Simulation summary

When Cu₃In₂GaSe₆ (C2) is calculated with HSEsol, the ΔHf is -0.60 eV atom⁻¹.
We ran r2SCAN on the (20-21) surface of TmFe3Si2 (P6/mmm) and found that its specific surface energy is 2.04 J/m^2.
We ran r2SCAN on Ti₃CoN(011) surface (Cmcm) and found that its WF is 3.89 eV.
When LiCu₅B₁₂O₂₄ (I-4) is calculated with r2SCAN, the ΔHf is -2.13 eV atom⁻¹.
When La7YCu16O32 (C2) is calculated with HSE06, the theoretical band gap Eg is 2.09 eV.
We ran r2SCAN on LiMg6ScO8 (Fm-3m) and found that its ΔHf is -3.02 eV atom⁻¹.
When a H interstitial in Rh₁₈Zn₁₀AlB₈ (P4/mbm) is calculated with r2SCAN, the Eb of one added H atom is -0.37 eV, the partial atomic volume of a single added H atom is 2.5 Å³ and the H-induced change in net cell magnetic moment (one atom added) is 0.00 μ_B.
We ran r2SCAN on Ta₆CN₂(2-1-12) surface (P-31m) and found that its WF is 3.88 eV.
When Cs₂SnGe₃O₉ (P6₃/m) is calculated with HSE06, the theoretical min. direct gap is 4.86 eV, the theoretical SOC-corrected band gap is 4.68 eV, the ρ_calc is 5.05 g cm⁻³ and the energy relative to competing phases is -41 meV/atom.
We ran r2SCAN+rVV10 on BiRuSe (P21/c) and found that its fully quasi-harmonic mean linear thermal expansivity at T = 300 K computed with r2SCAN is 7.8 ×10⁻⁶ K⁻¹ and its r²SCAN fraction of the positive part of CTE(300 K) compensated by modes with γi < 0 is 0.00 %.
When Rb2NaYI6 (Fm-3m) is calculated with r2SCAN+rVV10, the theoretical band gap Eg is 3.52 eV.
When Ni₂₀Sn₃B₆(111) surface (Fm-3m) is calculated with r2SCAN, the H adsorption energy (r2SCAN) is -0.81 eV.
We ran LDA on FeIn₃(102) surface (P4₂/mnm) (treated as non-magnetic) and found that its specific surface energy is 1.31 J/m^2.
When LaSb₃Se₆ (P2₁/m) is calculated with HSE06, the theoretical min. direct gap is 1.27 eV, the ρ_calc is 5.39 g cm⁻³ and the energy relative to competing phases is -3 meV/atom.
We ran r2SCAN on ScCu₄Sn (F-43m) and found that its volume is 14.5 Å3/atom.
When Tb₂MgNi₂Cd₂(061) surface (Cmmm) (treated as non-magnetic) is calculated with r2SCAN, the specific surface energy is 1.05 J/m^2.
We ran r2SCAN on Ru₄Rh₃ (P-3m1) and found that its ρ_calc is 12.44 g cm⁻³, its energy relative to competing phases is 10 meV/atom, its cohesive energy is 5.93 eV atom⁻¹ and its Fermi-level density of states is 0.98 per eV per atom.
We ran the study of adsorption in HSE06 (starting from r2SCAN's structures) on the (110) surface of zinc-blende MgSe (F-43m) and found that its DFT-HSE06 adsorption energy of atomic oxygen is 1.55 eV, its DFT-HSE06 adsorption energy of atomic sulfur is 0.70 eV and its HSE06 adsorption energy difference ΔE_O* − ΔE_S* is 0.85 eV.
When Ga₃SiCN₃ (Pm) is calculated with HSE06, the theoretical band gap Eg is 3.82 eV.
When HfB₁₂(311) surface (Fm-3m) is calculated with r2SCAN, the specific surface energy is 2.87 J/m^2.
We ran r2SCAN+rVV10 on Ca2BiScO6 (P21/c) and found that its ρ_calc is 5.61 g cm⁻³, its energy relative to competing phases is -29 meV/atom and its cohesive energy is 5.58 eV atom⁻¹.
We ran r2SCAN on a neutral vacant Zn site in GdPt₂Zn₃ (P6/mmm) and found that its vacancy-induced change in total magnetic moment is 0.03 μ_B.
When Ne63F (Fm-3m) is calculated with rev-vdW-DF2, the ΔHf is -0.01 eV atom⁻¹.
We ran an optimally tuned hybrid with spin-orbit coupling on ZnBeO₂ (Pna2₁) and found that its theoretical band gap Eg is 6.00 eV.
When ThAl₃(20-21) surface (P6₃/mmc) is calculated with PBEsol, the specific surface energy is 1.37 J/m^2.
We ran r2SCAN+rVV10 on the (001) surface of InSbSe (Pm) and found that its specific surface energy is 0.14 J/m^2.
When CaCd₂Sb₂ (P-3m1) is calculated with HSE06, the theoretical band gap Eg is 0.73 eV.
When Cr₃Pd₁₃(111) surface (Amm2) is calculated with r2SCAN (remark: on the CrPd3 side of (111), with the saddle 0.77 eV below the gas), the dissociative adsorption barrier of gas-phase H₂S (r2SCAN) is 0.00 eV.
When WFeB(102) surface (Pnma) is calculated with r2SCAN, the specific surface energy is 3.23 J/m^2.
We ran r2SCAN+rVV10 on SbAsTe₃(100) surface (C2/m) and found that its specific surface energy is 0.21 J/m^2.
When ZrSnO₄ (Cmmm) is calculated with r2SCAN, of the electrons alone, at long wavelengths, the optical anisotropy Δn is 0.148 and the refractive index n is 2.078.
We ran r2SCANh on SrMg₂₈CdZn₂O₃₂ (I4/mmm) and found that its theoretical SOC-corrected band gap is 4.72 eV, its ρ_calc is 4.08 g cm⁻³ and its energy relative to competing phases is 69 meV/atom.